First-principles data

## CeCuOTe (P4/nmm, #129), (100) face, thickness t = 4.0 Å
r²SCAN results
largest single-site spin moment (m_max): 0.931 μB

## HfS8Zr3 (Cm, #8)
PET-OMAD-S+D3(BJ) (machine-learned potential) results
heat of formation: -1.69 eV per atom

## AlLiSe2 (Pna2_1, #33), (010) face, thickness t = 16.5 Å
MGGAC results
ionization potential (IP): 6.83 eV

## perovskite CrInO3, (001) face, thickness t = 10.3 Å
r²SCAN+rVV10 results
remark: not the ground state
ionization potential (IP): 5.10 eV

## Ge4S2SnTe3 (R3m, #160)
SOGGA results
remark: doubtful: it includes the strain energy of another functional's geometry
heat of formation: -0.15 eV per atom

## Ag2In3 (P4/mbm, #127)
r²SCAN results
remark: doubtful
near-Fermi-level density of states (DOS, window half-width ≈ 0.2 eV): 0.357 states/eV per atom

## Al8Mo2Nb, slab model of the (100) surface, roughly 14 angstroms thick, using the ordered phase's crystallographic axes, outermost aluminum atoms replaced by copper
HSE06 results
near-Fermi-level density of states (DOS, window half-width ≈ 0.2 eV): 0.274 states/eV per atom

## CsLiPbSe2 (C2/m), (110) surface, 8.6 Å film
HSE06 results
ionization potential (IP): 4.31 eV

## Ga4InLa2Pd3 (C222, #21), substitutional Pb on the Ga site (site 1 of 3), on 1 of 12 sublattice sites
HSE06 results
remark: doubtful: it includes the strain energy of another functional's geometry
substitution energy E_sub: 0.76 eV

## Pb7SnS8 (P4/mmm)
HSE06 results
theoretical widest band gap in the vicinity of the Fermi level: 0.311 eV
theoretical highest occupied to lowest unoccupied eigenvalue gap: 0.311 eV

## Ag3Cl4Li (I-42m, #121), (100) face, thickness t = 11.6 Å
HISS+SOC results
theoretical direct gap Eg,dir: 4.041 eV

## MgRhZr (Pnma, #62), (001) face, thickness t = 4.1 Å
PET-MAD-S 1.6 (machine-learned potential) results
surface energy: 1.94 J/m^2

## Al4Fe7Ga (P-3m1, #164)
LDA results
theoretical electronic band gap: 0.00 eV

## Ge2K2O7Pb2 (P-3, #147), (10-10) face, thickness t = 10.0 Å
HSE06 results
theoretical electronic band gap: 3.62 eV

## HfN4NbZr2 (P4/mmm, #123)
r²SCAN+D3(BJ)-ATM results
volume: 11.6 Å³ per atom

## Y5Ir3 (Cc), neutral Ir-on-Y antisite (6-fold site), 32-atom cell
HSE06 results
near-Fermi-level density of states (DOS, window half-width ≈ 0.4 eV): 0.485 states/eV per atom

## FeLa (R-3m, #166), (11-20) face, thickness t = 3.9 Å
r²SCAN results
net magnetic moment μ: 0.82 μB per atom

## AsPtSb (P2_1/c, #14), (001) face, thickness t = 9.4 Å
HSE06 results
theoretical electronic band gap: 0.00 eV

## Fe2PtCo6 (C2/m)
r²SCAN results
volume: 11.6 Å³ per atom

## Co3Ni4Pd (R3m, #160)
PBEsol+DMFT results
largest persistent d-electron local moment in the paramagnet: 1.226 μB
maximum equal-time d-shell moment: 1.748 μB

## Ir2In3 (P-3m1)
LDA results
remark: without LO-TO splitting
highest Γ-point phonon frequency: 206 cm⁻¹

## CaLa4Ag5 (P4/mmm), (110) surface, 10.5 Å film
HISS results
near-Fermi-level density of states (DOS, window half-width ≈ 0.2 eV): 0.733 states/eV per atom

## BaCoSi2, slab model of the (100) surface, roughly 10 angstroms thick, using the ordered phase's crystallographic axes, outermost barium atoms replaced by strontium
HISS results
theoretical electronic band gap: 0.00 eV

## YRh2Zn2 (P4/mbm), (101) surface, 11.2 Å film
LDA results
remark: doubtful: it includes the strain energy of another functional's geometry
surface energy: 1.74 J/m^2